Calculated properties

HSE06 ΔSCF on r²SCAN geometries gives an O atom (neighbours Ga at 1.91 Å (which has 5 O), In at 2.10 Å (5 O), In at 2.17 Å (6 O); 2.4 Å from the defect) at an O vacancy holding one H (charge +1; as H on metal; the missing O was bonded to 1 In and 3 Ga; nearest metals Ga at 2.0 Å, Ga at 2.3 Å, Ga at 2.4 Å, In at 2.5 Å and Ga at 3.7 Å) in InGaZnO4 in the amorphous state (remark: not checked against measurements; a learned potential made the glass; without the cell's charged background, about 0.2 eV higher per unit of positive charge) a core-level O 1s binding-energy shift (relative to its element's mean in the defect-free film) of -0.26 eV.